Simulation summary

Crystal	Symmetry	Method	Result
HfRh5As	No. 123	DFT (r2SCAN)	interband ε_2 at 0.5 eV 58; interband ε_2 at 0.75 eV 44; interband ε_2 at 1 eV 39; interband ε_2 at 1.25 eV 31; interband ε_2 at 1.5 eV 21; interband ε_2 at 2 eV 22
LaHfZn17	No. 160	DFT (r2SCAN)	interband ε_2 at 0.5 eV 65; interband ε_2 at 0.75 eV 63; interband ε_2 at 1 eV 46; interband ε_2 at 1.25 eV 34; interband ε_2 at 1.5 eV 36; interband ε_2 at 2 eV 32
CuAg3Au4	No. 139	DFT (r2SCAN)	interband ε_2 at 3 eV 7.7; interband ε_2 at 5 eV 4.7
Sr8Rh3Ag2	No. 65	DFT (r2SCAN)	interband ε_2 at 3 eV 3.7; interband ε_2 at 5 eV 4.0
La2Pd4Sb3As	No. 115	DFT (r2SCAN)	interband ε_2 at 0.5 eV 68; interband ε_2 at 0.75 eV 44; interband ε_2 at 1 eV 31; interband ε_2 at 1.25 eV 17; interband ε_2 at 1.5 eV 13; interband ε_2 at 2 eV 15
Sr2IrGe	No. 38	DFT (r2SCAN)	interband ε_2 at 3 eV 7.9; interband ε_2 at 5 eV 4.9
CaRh4In	F-43m	DFT (r2SCAN)	interband ε_2 at 0.5 eV 111; interband ε_2 at 0.75 eV 84; interband ε_2 at 1 eV 54; interband ε_2 at 1.25 eV 40; interband ε_2 at 1.5 eV 35; interband ε_2 at 2 eV 24
CuRhO3	Cmmm	r2SCAN+U	interband ε_2 at 3 eV 5.4; interband ε_2 at 5 eV 6.3
Sr2PtGeN	No. 11	DFT (r2SCAN)	interband ε_2 at 3 eV 7.6; interband ε_2 at 5 eV 3.7
MgNbRh2	No. 139	DFT (r2SCAN)	interband ε_2 at 3 eV 26; interband ε_2 at 5 eV 9.9
CaCu5-type ThCo5	-	DFT (r2SCAN)	interband ε_2 at 3 eV 14; interband ε_2 at 5 eV 8.7
Au7In3	No. 165	DFT (r2SCAN)	interband ε_2 at 3 eV 7.7; interband ε_2 at 5 eV 4.4
Th6AsP2S3	C2/m	DFT (r2SCAN)	interband ε_2 at 3 eV 2.5; interband ε_2 at 5 eV 9.4
ZrSeI	No. 59	r2SCAN+rVV10	interband ε_2 at 3 eV 5.4; interband ε_2 at 5 eV 6.1
Y2ScCu4Ge2Si2	No. 71	DFT (r2SCAN)	interband ε_2 at 0.5 eV 40; interband ε_2 at 0.75 eV 20; interband ε_2 at 1 eV 16; interband ε_2 at 1.25 eV 15; interband ε_2 at 1.5 eV 17; interband ε_2 at 2 eV 20
BiScSe	No. 129	r2SCAN+rVV10	interband ε_2 at 0.5 eV 10; interband ε_2 at 0.75 eV 18; interband ε_2 at 1 eV 10; interband ε_2 at 1.25 eV 13; interband ε_2 at 1.5 eV 19; interband ε_2 at 2 eV 9.8
RuZn4	No. 87	DFT (r2SCAN)	interband ε_2 at 0.5 eV 18; interband ε_2 at 0.75 eV 21; interband ε_2 at 1 eV 35; interband ε_2 at 1.25 eV 41; interband ε_2 at 1.5 eV 32; interband ε_2 at 2 eV 21
Zr3NiRh2Al3	No. 189	DFT (r2SCAN)	interband ε_2 at 3 eV 15; interband ε_2 at 5 eV 9.7
Sr5AgAu2	No. 140	DFT (r2SCAN)	interband ε_2 at 3 eV 1.6; interband ε_2 at 5 eV 3.1
Hf6Ni16Ge7	No. 225	DFT (r2SCAN)	interband ε_2 at 0.5 eV 110; interband ε_2 at 0.75 eV 61; interband ε_2 at 1 eV 39; interband ε_2 at 1.25 eV 22; interband ε_2 at 1.5 eV 18; interband ε_2 at 2 eV 23
Pt2VGa	No. 123	DFT (r2SCAN)	interband ε_2 at 0.5 eV 55; interband ε_2 at 0.75 eV 41; interband ε_2 at 1 eV 42; interband ε_2 at 1.25 eV 33; interband ε_2 at 1.5 eV 26; interband ε_2 at 2 eV 23
Ca3Pd9B2As	P-3m1	DFT (r2SCAN)	interband ε_2 at 3 eV 8.1; interband ε_2 at 5 eV 4.7
Sc5CuIn3	No. 193	DFT (r2SCAN)	interband ε_2 at 3 eV 9.0; interband ε_2 at 5 eV 11
Pt9Cu2Zn	No. 123	DFT (r2SCAN)	interband ε_2 at 0.5 eV 108; interband ε_2 at 0.75 eV 82; interband ε_2 at 1 eV 69; interband ε_2 at 1.25 eV 36; interband ε_2 at 1.5 eV 29; interband ε_2 at 2 eV 21